- amorphous In-Ga-Zn oxide (In:Ga:Zn = 1:1:4), O atom (neighbours Zn at 1.88 Å (which has 3 O), Zn at 1.99 Å (4 O), In at 2.22 Å (5 O), In at 2.39 Å (6 O); 2.98 Å from the defect) at an O vacancy (charge +2; the missing O was bonded to 1 Ga and 2 Zn; nearest metals Zn at 2.1 Å, Zn at 2.3 Å, Ga at 2.9 Å, Zn at 3.1 Å and Zn at 3.2 Å): LAK with a full core hole on r2SCAN geometries (remark: such values missed their lab check; a learned potential made the glass) ΔE$_{onset}$ (O K-edge XAS, relative to the same atom without the defect) 0.00 eV, change in oxygen K-edge X-ray absorption centroid energy from that of the same atom without the defect 0.06 eV
- amorphous In-Ga-Zn oxide (In:Ga:Zn = 1:4:1), O atom (neighbours Ga at 1.81 Å (which has 4 O), Ga at 1.90 Å (3 O), Ga at 2.04 Å (5 O); 2.89 Å from the defect) at an O vacancy (charge 0; the missing O was bonded to 1 In and 2 Ga; nearest metals Ga at 1.3 Å, Ga at 1.6 Å, In at 2.2 Å, In at 3.4 Å and Ga at 3.4 Å): r2SCAN with half a core hole (remark: such values missed their lab check; a learned potential made the glass) ΔE$_{onset}$ (O K-edge XAS, relative to the same atom without the defect) -0.26 eV, change in oxygen K-edge X-ray absorption centroid energy from that of the same atom without the defect 0.04 eV